Simulation summary

Q: What does HSE06 with spin-orbit coupling give for beryllium scandium telluride (BeSc2Te4) [Pnma, orthorhombic]?
A: The computed E_gap is 0.9 eV.

Q: What does r²SCAN give for the W-Al compound WAl12 [Im-3, cubic]?
A: The computed E_gap is 0.0 eV.